Calculated properties

Compound	Space group	System	Functional	Remark	Dilatation ΔV/V [%]
GeC	P6₃/mmc	at 1 GPa	r2SCAN+D3(BJ)	-	-3.111
WZ GaAs	-	at 2 GPa	DFT (PBE)	-	-2.940
Al₄SbPS₃	P-6m2	at 8 GPa	DFT (PBE)	-	-9.092
Ag₂CoAl	P4/mmm	at 2 GPa	DFT (PBEsol)	-	-1.294
GaAlBN3	P3m1	at 10 GPa	DFT (PBEsol)	-	-4.045
YLuGa₂O₆	I-42m	at 2.5 GPa	DFT (PBE)	-	-1.406
VWO₅	I4mm	at 7.5 GPa	r2SCAN meta-GGA	-	-5.021
PbSi₄C₃Ge₂	R3m	at 4 GPa	r2SCAN+rVV10	-	-3.846
Pb2HfZrO6	P4/mmm	at 6 GPa	DFT (PBEsol)	-	-3.138
RbGeBr2I	P4/mmm	at 2 GPa	DFT (PBE)	-	-7.741
CrPC	R-3m	at 2 GPa	rev-vdW-DF2	-	-2.276
KSc₂CuO₄	C2/m	at 2 GPa	DFT (PBEsol)	-	-2.579
GeSn₂N₄	I-42d	at 4 GPa	DFT (PBE)	-	-7.439
In₂Ga₆Se₅S₃	P3m1	at 1 GPa	PBE+D3(BJ)	-	-2.996
AgCu₂Sn	R-3m	at 4.5 GPa	r2SCAN meta-GGA	-	-3.677
LaYPt₄Ga₄	P4mm	at 12 GPa	DFT (PBEsol)	-	-7.003
NaLiNb₂Se₆	R32	at 6 GPa	DFT (PBE)	-	-8.403
In₂PN	P3m1	at 2 GPa	DFT (PBE)	-	-2.437
In₄GaAsSb₄	R-3m	at 1 GPa	r2SCAN meta-GGA	-	-1.594
RuFeAl2	P4/mmm	at 4 GPa	DFT (PBE)	-	-2.110
Co₇PtPd₆	P4/mmm	at 8 GPa	DFT (PBEsol)	-	-3.385
Cu₂PBr	P-6m2	at 2 GPa	PBE+D3(BJ)	-	-4.322
AlBN2	P-6m2	at 1 GPa	PBE+D3(BJ)	-	-3.617
La₂NiSiO₆	P4/mmm	at 9 GPa	DFT (PBEsol)	not the ground state	-3.969
2H-TaS₂	P6₃/mmc	at 6 GPa	PBE+D3(BJ)	-	-8.574
TiTaNbN₃	P3m1	at 5 GPa	DFT (PBEsol)	-	-1.478
SrCo2ZrO6	P4/mmm	at 12 GPa	DFT (PBEsol)	-	-4.758
Cr₂HF	P-4m2	at 3 GPa	DFT (PBE)	not the ground state	-8.752
Ba₂SnTiO₆	P4/mmm	at 4 GPa	DFT (PBE)	-	-2.535
MnNBr	P-6m2	at 4 GPa	rVV10	not the ground state	-8.452
ordered MnS₀.₅Se₀.₅	P-6m2	at 15 GPa	DFT (PBEsol)	-	-21.28
LiFeF₄	I4₁/amd	at 7.5 GPa	DFT (PBE)	not the ground state	-10.16